DFT results

[rev-vdW-DF2] SiHCl3 adsorbed on Si-terminated CoSi2(111) (remark: this method missed its lab check on binding energies): ΔG_ads (harmonic approximation, 200 °C, 10 Pa) = 0.80 eV, ΔG_ads (harmonic approximation, 300 °C, 10 Pa) = 1.03 eV, ΔG_ads (harmonic approximation, 400 °C, 10 Pa) = 1.26 eV
[RPBE//rev-vdW-DF2] SiH4 adsorbed on W(110) (remark: the same calculation in rev-vdW-DF2 missed its lab check on binding energies): ΔG_ads (harmonic approximation, 200 °C, 10 Pa) = -0.98 eV, ΔG_ads (harmonic approximation, 300 °C, 10 Pa) = -0.73 eV, ΔG_ads (harmonic approximation, 400 °C, 10 Pa) = -0.50 eV
[RPBE//rev-vdW-DF2] NO adsorbate on Al3Ta(110), Al-terminated (remark: the same calculation in rev-vdW-DF2 missed its lab check on binding energies): ΔG_ads (harmonic approximation, 200 °C, 10 Pa) = -0.53 eV, ΔG_ads (harmonic approximation, 300 °C, 10 Pa) = -0.27 eV, ΔG_ads (harmonic approximation, 400 °C, 10 Pa) = -0.01 eV
[rev-vdW-DF2] cyclo[CH(SiI3)CHCHCHCH] adsorbed on Si-terminated hexagonal MoSi2(10-11) (remark: this method missed its lab check on binding energies): ΔG_ads (harmonic approximation, 200 °C, 10 Pa) = -0.04 eV, ΔG_ads (harmonic approximation, 300 °C, 10 Pa) = 0.28 eV, ΔG_ads (harmonic approximation, 400 °C, 10 Pa) = 0.60 eV
[RPBE//rev-vdW-DF2] NO adsorbed on Ni/Si-terminated NiSi(010) (axes b < a < c) (remark: the same calculation in rev-vdW-DF2 missed its lab check on binding energies): ΔG_ads (harmonic approximation, 200 °C, 10 Pa) = -0.55 eV, ΔG_ads (harmonic approximation, 300 °C, 10 Pa) = -0.29 eV, ΔG_ads (harmonic approximation, 400 °C, 10 Pa) = -0.03 eV
[rev-vdW-DF2] SiF2 on Mo(321) (remark: this method missed its lab check on binding energies): ΔG_ads (harmonic approximation, 200 °C, 10 Pa) = -1.67 eV, ΔG_ads (harmonic approximation, 300 °C, 10 Pa) = -1.42 eV, ΔG_ads (harmonic approximation, 400 °C, 10 Pa) = -1.17 eV
[RPBE//rev-vdW-DF2] surface-bound SiBr2I2 on (210)-oriented HfSi (silicon termination, axial lengths b < c < a) (remark: the same calculation in rev-vdW-DF2 missed its lab check on binding energies; an adsorbate has partly split; some starts fell apart, so it may be short-lived): ΔG_ads (harmonic approximation, 200 °C, 10 Pa) = 0.02 eV, ΔG_ads (harmonic approximation, 300 °C, 10 Pa) = 0.28 eV, ΔG_ads (harmonic approximation, 400 °C, 10 Pa) = 0.54 eV
[optB88-vdW//rev-vdW-DF2] HF adsorbate on Mo3Si(110), Si-terminated (remark: the same calculation in rev-vdW-DF2 missed its lab check on binding energies): ΔG_ads (harmonic approximation, 200 °C, 10 Pa) = 0.69 eV, ΔG_ads (harmonic approximation, 300 °C, 10 Pa) = 0.88 eV, ΔG_ads (harmonic approximation, 400 °C, 10 Pa) = 1.07 eV
[r²SCAN+rVV10//rev-vdW-DF2] AlH2(acac) adsorbed on Al-terminated θ-CuAl2(001), acac: acetylacetonate (remark: the same calculation in rev-vdW-DF2 missed its lab check on binding energies; the surface itself rearranges): ΔG_ads (harmonic approximation, 200 °C, 10 Pa) = -0.97 eV, ΔG_ads (harmonic approximation, 300 °C, 10 Pa) = -0.65 eV, ΔG_ads (harmonic approximation, 400 °C, 10 Pa) = -0.33 eV
[optB88-vdW//rev-vdW-DF2] Al(CH3CH(CH2)CH3)2(N(CH3)2) adsorbed on Al-terminated γ-TiAl(110) (remark: the same calculation in rev-vdW-DF2 missed its lab check on binding energies): ΔG_ads (harmonic approximation, 200 °C, 10 Pa) = -0.38 eV, ΔG_ads (harmonic approximation, 300 °C, 10 Pa) = -0.06 eV, ΔG_ads (harmonic approximation, 400 °C, 10 Pa) = 0.25 eV
[r²SCAN+rVV10//rev-vdW-DF2] BHCl2 on Co(0001) (remark: the same calculation in rev-vdW-DF2 missed its lab check on binding energies): ΔG_ads (harmonic approximation, 200 °C, 10 Pa) = -0.64 eV, ΔG_ads (harmonic approximation, 300 °C, 10 Pa) = -0.38 eV, ΔG_ads (harmonic approximation, 400 °C, 10 Pa) = -0.13 eV
[RPBE//rev-vdW-DF2] surface-bound TiBr4 on (210)-oriented TiSi (silicon termination, axial lengths b < c < a) (remark: the same calculation in rev-vdW-DF2 missed its lab check on binding energies): ΔG_ads (harmonic approximation, 200 °C, 10 Pa) = 0.70 eV, ΔG_ads (harmonic approximation, 300 °C, 10 Pa) = 0.97 eV, ΔG_ads (harmonic approximation, 400 °C, 10 Pa) = 1.24 eV